r2SCAN predicts that the (111) surface of NiZr2N3 (P21/m) has a surface energy γ of 1.33 J/m².
DD-r2SCANH with spin-orbit coupling gives Sr6YAl(BO3)6 (R-3, No. 148) a DD-r2SCANH minimum direct gap minus fundamental gap of 0.02 eV.
r2SCAN+rVV10 gives AsON (Pmn21, No. 31) a modulus of elasticity in shear of 57 GPa and a Young's modulus of 143 GPa.
DD-RSH-CAM predicts that Cs2K4SeS2 (P-3m1, No. 164) has a calculated E_g (DD-RSH-CAM) of 4.40 eV.
r2SCAN gives W6Al2C5 (P63/mmc, No. 194) a volume of 11.8 Å^3/atom.
r2SCAN+rVV10 predicts that VW4MnZn6Al12 (Pm) has a theoretical density of 7.49 g/cc, a cohesive energy of 4.19 eV atom⁻¹ and an electronic DOS g(E_F) of 0.195 per eV per atom.
r2SCAN predicts that Sc17Ti4Ta4C21 (P-1, No. 2) has a ΔE_f of -0.72 eV atom⁻¹.
r2SCAN+U+rVV10 gives TlCu3O4 (P4/mmm, No. 123) a calculated E_g^dir of 0.51 eV.